We ran RPBE on diffusion of the Si self-interstitial along the Σ3 (112)[1-10] symmetric tilt grain boundary in fluorite CoSi2 (remark: not checked against measurements; the defect's lowest form includes an antisite, and might come apart) and found that its ΔE$_{seg}$ (reference: same defect in bulk CoSi$_2$, negative = segregation favored) is -0.02 eV.